First-principles data

| Crystal | Symmetry | Case | Functional | Result |
|---|---|---|---|---|
| BeCdO2 | #122 | - | r2SCAN meta-GGA | volume 10.3 Å³ per atom |
| TiP2 | #140 | (1 1 0) surface, sites: 1 | RPA, on RPBE's structures | adsorption energy of CO in the RPA -0.37 eV |
| K3TaF8 | P63mc | - | r2SCAN meta-GGA | net magnetic moment 0.00 μB per atom |
| ZnZrSi | #62 | - | r2SCAN meta-GGA | shear modulus 86 GPa; Young's modulus 212 GPa |
| Au2Li | #63 | (1 3 1) surface, slab: large | r2SCAN meta-GGA | adsorption energy of H by r2SCAN -0.08 eV; adsorption energy of S by r2SCAN -0.72 eV; adsorption energy of H less that of S by r2SCAN 0.64 eV |
| HfTa2N5 | Cmcm | - | r2SCAN meta-GGA | formation energy -1.22 eV per atom |
| CsCl-type TlLa | - | - | r²SCAN+rVV10 | density 9.24 g/cm³; energy above competing phases 6 meV/atom; cohesive energy 3.84 eV/atom; states at Fermi level 0.72 per eV per atom |
| CrGaSiO5 | #2 | - | HSE06 hybrid DFT | calculated band gap 4.86 eV |
| CoUC | #131 | - | r2SCAN meta-GGA | formation energy -0.08 eV per atom |
| Pb2Sc14N10S3 | P-6m2 | - | r2SCAN meta-GGA | bulk modulus 133 GPa |
| V2Se9 | #15 | - | r²SCAN+rVV10 | shear modulus 8 GPa; Young's modulus 22 GPa |
| ilmenite-type MgSnO3 | R-3 | element: H | HSE06 hybrid DFT | mean binding energy of H in the voids -0.01 eV; swelling on filling with H 65.1 %; calculated band gap once filled with H 1.68 eV |